Simulation summary

formula & space group & system & method & remark & b-direction κph at 300 K from the Peierls–Boltzmann equation at the r²SCAN level, with one element assigned a different atomic mass [W m⁻¹ K⁻¹] & c-axis lattice thermal conductivity at 300 K from the Boltzmann transport equation in r2SCAN with the atomic mass of one element altered [W m⁻¹ K⁻¹] \\
\hline
Be3CoS4 & P-43m, cubic & temperature: 300, mass of: Co, mass: 65.4 & Boltzmann equation in r2SCAN, with Co's mass set to 65.4 & without scattering by spins & 51.98 & 51.98 \\
MoBO3 & R-3c, rhombohedral & temperature: 300, mass of: Mo, mass: 45.0 & Boltzmann equation in r2SCAN, with Mo's mass set to 45 & without scattering by spins & 39.51 & 37.52 \\